DFT results

YScIn2N4 (space group #69), +3% axial strain along [010] at fixed cross-section | PBE | mean distance to the closest neighbouring atom: 2.338 Å | shortest N–neighbor distance in the first coordination shell: 2.325 Å | maximum distance from N to its first-shell neighbors: 2.589 Å
Ti2CN (space group #156), +2.4% axial strain along [0001] at fixed cross-section | PBE | mean distance to the closest neighbouring atom: 2.150 Å | shortest Ti–neighbor distance in the first coordination shell: 2.137 Å | maximum distance from Ti to its first-shell neighbors: 2.195 Å
Pb4SnS5 (space group #71), [100]–[001] shear strain: +2.25% | r2SCAN | mean distance to the closest neighbouring atom: 2.923 Å | shortest Pb–neighbor distance in the first coordination shell: 2.934 Å | maximum distance from Pb to its first-shell neighbors: 3.041 Å
linnaeite (tricobalt tetrasulfide), +1.5% (001) biaxial strain, out-of-plane dimension fixed | PBE | mean distance to the closest neighbouring atom: 2.193 Å | shortest S–neighbor distance in the first coordination shell: 2.160 Å | maximum distance from S to its first-shell neighbors: 2.284 Å
RbAgCl2 (space group P-3m1), on the lattice of RbAgBr2 | PBE | mean distance to the closest neighbouring atom: 3.099 Å | average of the 3 shortest interatomic distances from the Cl site: 2.991 Å
CaZn2P2 (space group #164), -3% axial strain along [0001] at fixed cross-section | PBEsol | mean distance to the closest neighbouring atom: 2.493 Å | shortest Zn–neighbor distance in the first coordination shell: 2.403 Å | maximum distance from Zn to its first-shell neighbors: 2.463 Å
Gd2O2Se (space group P-3m1), -3.6% uniaxial strain along [0001], other dimensions held | PBE | mean distance to the closest neighbouring atom: 2.410 Å | shortest O–neighbor distance in the first coordination shell: 2.272 Å | maximum distance from O to its first-shell neighbors: 2.324 Å
rock-salt SnAs (space group Fm-3m), +2.4% shear strain between [110] and [001] | PBEsol | mean distance to the closest neighbouring atom: 2.859 Å | shortest As–neighbor distance in the first coordination shell: 2.859 Å | maximum distance from As to its first-shell neighbors: 2.859 Å
RbCu4S3 (space group #123), [110]–[001] shear strain: +3.6% | PBE | mean distance to the closest neighbouring atom: 2.470 Å | shortest Rb–neighbor distance in the first coordination shell: 3.386 Å | maximum distance from Rb to its first-shell neighbors: 3.950 Å
GaAl5Sb6 (space group #6), [010]–[100] shear strain: +1.12% | PBEsol | mean distance to the closest neighbouring atom: 2.661 Å | shortest Sb–neighbor distance in the first coordination shell: 2.651 Å | maximum distance from Sb to its first-shell neighbors: 2.676 Å
ordered Ga0.5Al0.5As (space group #156), lattice fixed to that of GaAlP2 | r2SCAN | mean distance to the closest neighbouring atom: 2.365 Å | average of the 4 shortest interatomic distances from the As site: 2.367 Å
LaLuCO (space group R3m), +3% uniaxial strain along [0001], other dimensions held | PBEsol | mean distance to the closest neighbouring atom: 2.449 Å | shortest C–neighbor distance in the first coordination shell: 2.494 Å | maximum distance from C to its first-shell neighbors: 2.514 Å
PtHgPb (space group Imma), on the lattice of PtAlPb | LDA | mean distance to the closest neighbouring atom: 2.693 Å | average of the 12 shortest interatomic distances from the Hg site: 2.984 Å
PbGe4 (space group #119), +3.6% (001) biaxial strain, out-of-plane dimension fixed | PBEsol | mean distance to the closest neighbouring atom: 2.599 Å | shortest Pb–neighbor distance in the first coordination shell: 2.741 Å | maximum distance from Pb to its first-shell neighbors: 2.744 Å
Mo3ReS8 (space group P-6m2), +3% biaxial strain in the (0001) plane, other dimensions held | PBE+D3(BJ) | mean distance to the closest neighbouring atom: 2.413 Å | shortest Mo–neighbor distance in the first coordination shell: 2.421 Å | maximum distance from Mo to its first-shell neighbors: 2.422 Å
In4Ga3AlN8 (space group P3m1), -1.5% biaxial strain in the (11-20) plane, other dimensions held | r2SCAN | mean distance to the closest neighbouring atom: 1.991 Å | shortest Ga–neighbor distance in the first coordination shell: 1.911 Å | maximum distance from Ga to its first-shell neighbors: 2.010 Å
ordered Hf0.75Ti0.25O2 (space group #10), lattice fixed to that of Hf3ZrO8 | r2SCAN | mean distance to the closest neighbouring atom: 2.063 Å | average of the 6 shortest interatomic distances from the Ti site: 2.031 Å
ordered Ge0.5Si0.5O2 (space group #4), +1.6% (001) biaxial strain, out-of-plane dimension fixed | PBEsol | mean distance to the closest neighbouring atom: 1.665 Å | shortest Ge–neighbor distance in the first coordination shell: 1.741 Å | maximum distance from Ge to its first-shell neighbors: 1.755 Å
ordered Nb0.5Ta0.5Si (space group #25), -3% axial strain along [001] at fixed cross-section | PBEsol | mean distance to the closest neighbouring atom: 2.629 Å | shortest Ta–neighbor distance in the first coordination shell: 2.628 Å | maximum distance from Ta to its first-shell neighbors: 3.237 Å
AuCu6 (space group #166), -1.5% axial strain along [0001] at fixed cross-section | PBEsol | mean distance to the closest neighbouring atom: 2.495 Å | shortest Au–neighbor distance in the first coordination shell: 2.633 Å | maximum distance from Au to its first-shell neighbors: 2.706 Å
Al2NP (space group #156), [0001]–[1-100] shear strain: +6.75% | r2SCAN | mean distance to the closest neighbouring atom: 2.017 Å | shortest P–neighbor distance in the first coordination shell: 2.233 Å | maximum distance from P to its first-shell neighbors: 2.360 Å
TiPtSi (space group F-43m), on the lattice of HfPtSi | PBEsol | mean distance to the closest neighbouring atom: 2.614 Å | average of the 4 shortest interatomic distances from the Ti site: 2.614 Å
HfTiO4 (space group P21212), +3% shear strain between [100] and [010] | PBEsol | mean distance to the closest neighbouring atom: 1.952 Å | shortest O–neighbor distance in the first coordination shell: 1.883 Å | maximum distance from O to its first-shell neighbors: 2.177 Å
RuPdSi4 (space group #166), lattice fixed to that of RuCoSi4 | PBEsol | mean distance to the closest neighbouring atom: 2.358 Å | average of the 8 shortest interatomic distances from the Pd site: 2.401 Å